Simulation summary

At the DFT (PBEsol) level, a neutral vacancy on the Pt sublattice (site 1 of 4) in tetragonal Pt9 Y1 Zr2 (#123) (24 atoms/cell) shows a mean density of states in a window of roughly ±0.4 eV centred on EF of 0.362 states/eV per atom.
At the HSE06 hybrid DFT level, a neutral Zn-on-Cu antisite defect (14-fold site) in tetragonal Cu3 Ta1 Zn2 (#123) (24 atoms/cell) shows a mean density of states in a window of roughly ±0.4 eV centred on EF of 0.300 states/eV per atom.
According to TM, an Ir atom occupying a Pt lattice site in tetragonal Ga4 Pt1 Ru2 (#139) (substituted fraction x = 1/4) has a mean density of states in a window of roughly ±0.4 eV centred on EF of 0.360 states/eV per atom.
According to SG4, a neutral Ti-on-Al antisite defect in trigonal Al2 C4 Nb5 Ti1 (#164) (48 atoms/cell) has a mean density of states in a window of roughly ±0.4 eV centred on EF of 0.354 states/eV per atom.
At the r²SCAN+SOC level, a neutral La interstitial in hexagonal La1 Sn6 Ta6 (#191) (26 atoms/cell) shows a mean density of states in a window of roughly ±0.4 eV centred on EF of 0.403 states/eV per atom.
At the TASK level, trigonal C2 Cr1 Mo2 Nb1 (#156) (remark: doubtful: the average over energy may be far from the value at the Fermi level itself, and can even change the other way) shows a mean density of states in a window of roughly ±0.4 eV centred on EF of 0.529 states/eV per atom.
According to r²SCAN+D4+SOC, a neutral vacancy on the Al sublattice (site 5 of 5) in monoclinic Al5 In3 P6 Sb2 (#8) (48 atoms/cell) has a mean density of states in a window of roughly ±0.4 eV centred on EF of 0.184 states/eV per atom.
According to r²SCAN+rVV10, cubic Co1 In1 Zn1 Zr1 (#216) has a mean density of states in a window of roughly ±0.4 eV centred on EF of 0.432 states/eV per atom.
At the r²SCAN-L level, In3AlN3As (P3m1) shows a mean density of states in a window of roughly ±0.4 eV centred on EF of 0.068 states/eV per atom.
According to DFT-LDA, hexagonal Sn1 Zr2 (#194) has a mean density of states in a window of roughly ±0.4 eV centred on EF of 0.692 states/eV per atom.
According to DFT (PBEsol), tetragonal Ga1 Ni6 Ta1 (#123) has a mean density of states in a window of roughly ±0.4 eV centred on EF of 0.434 states/eV per atom.
According to r2SCAN meta-GGA, a B atom occupying a Ni lattice site in tetragonal Al2 Ni1 O4 (#141) (substituted fraction x = 1/4) (remark: doubtful: the cells may be in different spin or electronic states, so their differences needn't come from the stated change) has a mean density of states in a window of roughly ±0.4 eV centred on EF of 0.213 states/eV per atom.